Calculated properties

ωB97M-V/SMD//B3LYP-D4 run on aqueous cleavage of the Si-O bond of Si(OH)3-OC2H5 (a cluster model of deposited SiO2) by HF2⁻, microsolvated by 3 extra waters, 1 mol/L etchant, associative route, not the most favorable path found (remark: this method missed its lab check) finished: Gibbs free energy of activation ΔG‡ at 25 °C for the greatest climb from the reactants or any previously reached minimum = 47.2 kJ/mol
r2SCAN-D4/SMD//B3LYP-D4 run on the aqueous cleavage of the Si-O bond of Si(CH3)-O at a corner of the cage Si4O6, whose other corners bear H (a cluster model of a low-k organosilicate) by HF with H3O⁺, 3 further explicit waters, etchant at 1 mol/L, its parts already together, an alternative to the lowest path found, direct path with no adduct (remark: this method missed its lab check) finished: Gibbs free energy of activation ΔG‡ at 25 °C for the greatest climb from the reactants or any previously reached minimum = 78.1 kJ/mol
ωB97M-V/SMD//B3LYP-D4 run on the aqueous cleavage of the Sn-O bond of Sn(OH)3-OIn(OH)2(H2O) (a cluster model of an oxide of In, Ga, Zn or Sn, such as IGZO or ITO) by H3PO4, 3 further explicit waters, etchant at 1 mol/L, a path on which the metal first binds the new group (remark: this method missed its lab check; the metal has fewer neighbors than in many solids, so may react far more easily than its film; the metal may hold too few waters; ωB97M-V's barriers on metals are below measured ones; forms with a further bridge, which can be much lower, were left out) finished: Gibbs free energy of activation ΔG‡ at 25 °C for the greatest climb from the reactants or any previously reached minimum = 68.4 kJ/mol, log10 k (Eyring, per bond, k in s⁻¹, 25 °C, 1 M etchant) = 0.8
r2SCAN-D4/SMD//B3LYP-D4 run on aqueous-phase HF attack that cleaves the In–O bond of the In-silicate model cluster In(OH)₂(H₂O)-OSi(OH)₃, microsolvated by 3 extra waters, 1 mol/L etchant, metal binds the entering ligand first (remark: this method missed its lab check; the metal has fewer neighbors than in many solids, so may react far more easily than its film; the metal may hold too few waters; ωB97M-V's barriers on metals are below measured ones; forms with a further bridge, which can be much lower, were left out) finished: Gibbs free energy of activation ΔG‡ at 25 °C for the greatest climb from the reactants or any previously reached minimum = 32.3 kJ/mol, log10 k (Eyring, per bond, k in s⁻¹, 25 °C, 1 M etchant) = 7.1
PBE0-D3(BJ)/SMD//B3LYP-D4 run on aqueous cleavage of the Si-As bond of Si(OH)3-AsH2 (a cluster model of arsenic-doped silicon) by OH⁻, 3 extra explicit H2O, [etchant] = 1 M, associative pathway (remark: this method missed its lab check) finished: Gibbs free energy of activation ΔG‡ at 25 °C for the greatest climb from the reactants or any previously reached minimum = 61.8 kJ/mol, log10 k (Eyring, per bond, k in s⁻¹, 25 °C, 1 M etchant) = 2.0
LC-ωPBE-D3(BJ)/SMD//B3LYP-D4 run on the aqueous cleavage of the Ge-H bond of GeH(SiH3)2-H (a cluster model of SiGe) by OH⁻, 3 further explicit waters, etchant at 1 mol/L, direct path with no adduct (remark: this method missed its lab check; ωB97M-V's barriers for Ge and SiGe are far above those from measured etch rates) finished: Gibbs free energy of activation ΔG‡ at 25 °C for the greatest climb from the reactants or any previously reached minimum = 129.9 kJ/mol, log10 k (Eyring, per bond, k in s⁻¹, 25 °C, 1 M etchant) = -10.0
r2SCAN-D4/SMD//B3LYP-D4 run on aqueous cleavage of the Si-O bond of Si(OH)3-OCH3 (a cluster model of deposited SiO2) by HF2⁻, microsolvated by 3 extra waters, 1 mol/L etchant, associative route, not the most favorable path found (remark: this method missed its lab check) finished: Gibbs free energy of activation ΔG‡ at 25 °C for the greatest climb from the reactants or any previously reached minimum = 57.6 kJ/mol
r2SCAN-D4/SMD//B3LYP-D4 run on acidic hydrolysis of the Si-Si bond of Si(SiH₃)F₂-SiH₃ (Si cluster model) by H₃O⁺(aq), microsolvated by 3 extra waters, 1 mol/L etchant, associative route, not the most favorable path found (remark: this method missed its lab check; probably too high, as the hydronium must stay beside the bond) finished: Gibbs free energy of activation ΔG‡ at 25 °C for the greatest climb from the reactants or any previously reached minimum = 144.1 kJ/mol
DLPNO-CCSD(T)/CBS//B3LYP-D4 plus ωB97M-V/SMD solvation run on Si–N bond-breaking reaction between HF₂⁻ and a cluster mimicking silicon nitride (Si(NH₂)₂F-NHSiH₃) under aqueous conditions, microsolvated by 2 extra waters, 1 mol/L etchant, associative route, not the most favorable path found (remark: this method missed its lab check; ωB97M-V's Si-N barriers are far below those from measured etch rates) finished: Gibbs free energy of activation ΔG‡ at 25 °C for the greatest climb from the reactants or any previously reached minimum = 72.5 kJ/mol
ωB97M-V/C-PCM//B3LYP-D4 run on the aqueous cleavage of the Si-N bond of Si(NH2)2F-NHSiH3 (a cluster model of silicon nitride) by water (helped by ethylenediamine), 3 further explicit waters, etchant at 1 mol/L, associative path (remark: this method missed its lab check; probably overstates the barrier, as another protonated group would leave first; ωB97M-V's Si-N barriers are far below those from measured etch rates) finished: maximum Gibbs energy rise from the reactants or any on- or off-path minimum to a later transition state at 25 °C = 69.8 kJ/mol, log10 k (Eyring, per bond, k in s⁻¹, 25 °C, 1 M etchant) = 0.6
r2SCAN-D4/SMD//B3LYP-D4 run on Si-Si scission by H2O(l) (Si model cluster: Si(SiH₃)₂(OH)-SiH₃), in neat water with 4 additional explicit waters, associative route (remark: this method missed its lab check) finished: Gibbs free energy of activation ΔG‡ at 25 °C for the greatest climb from the reactants or any previously reached minimum = 94.8 kJ/mol, per-bond log10 TST rate (rate in s⁻¹) in water alone at T = 25 °C = -3.8
r2SCAN-D4/SMD//B3LYP-D4 run on the aqueous cleavage of the Si-C bond of SiF3-CH3 (a cluster model of a low-k organosilicate) by HF2⁻, 6 further explicit waters, etchant at 1 mol/L, associative path (remark: this method missed its lab check) finished: Gibbs free energy of activation ΔG‡ at 25 °C for the greatest climb from the reactants or any previously reached minimum = 99.2 kJ/mol, log10 k (Eyring, per bond, k in s⁻¹, 25 °C, 1 M etchant) = -4.6
LC-ωPBE-D3(BJ)/SMD//B3LYP-D4 run on aqueous reaction of water with the SiCN model cluster Si(NH₂)₃-NHCH₃ that breaks the Si–N bond, in neat water with 3 additional explicit waters, associative route (remark: this method missed its lab check; ωB97M-V's Si-N barriers are far below those from measured etch rates) finished: Gibbs free energy of activation ΔG‡ at 25 °C for the greatest climb from the reactants or any previously reached minimum = 60.6 kJ/mol, per-bond log10 TST rate (rate in s⁻¹) in water alone at T = 25 °C = 2.2
LC-ωPBE-D3(BJ)/SMD//B3LYP-D4 run on the aqueous cleavage of the Ta-O bond of TaO(OH)2-OTaO(OH)2 (a cluster model of Ta2O5) by HBr, 3 further explicit waters, etchant at 1 mol/L, its parts already together, a path on which the metal first binds the new group (remark: this method missed its lab check; the metal has fewer neighbors than in many solids, so may react far more easily than its film; the metal may hold too few waters; ωB97M-V's barriers on metals are below measured ones; forms with a further bridge, which can be much lower, were left out) finished: maximum Gibbs energy rise from the reactants or any on- or off-path minimum to a later transition state at 25 °C = 61.7 kJ/mol, log10 k (Eyring, per bond, k in s⁻¹, 25 °C, 1 M preassociated etchant) = 2.0
LC-ωPBE-D3(BJ)/SMD//B3LYP-D4 run on Si-O scission by HF₂⁻(aq) in Si(OH)₃-OSn(OH)₃ (Sn silicate cluster), microsolvated by 3 extra waters, 1 mol/L etchant, associative route, not the most favorable path found (remark: this method missed its lab check; the metal has fewer neighbors than in many solids, so may react far more easily than its film; the metal may hold too few waters; forms with a further bridge, which can be much lower, were left out) finished: Gibbs free energy of activation ΔG‡ at 25 °C for the greatest climb from the reactants or any previously reached minimum = 48.4 kJ/mol
r2SCAN-D4/SMD//B3LYP-D4 run on silicon nitride wet-etch step in which water, aided by H₃PO₄, cleaves the Si-N bond of the model cluster Si(NH₂)₃-NHSiF₃ in aqueous solution, microsolvated by 3 extra waters, 1 mol/L etchant, associative route, not the most favorable path found (remark: this method missed its lab check; ωB97M-V's Si-N barriers are far below those from measured etch rates) finished: Gibbs free energy of activation ΔG‡ at 25 °C for the greatest climb from the reactants or any previously reached minimum = 107.9 kJ/mol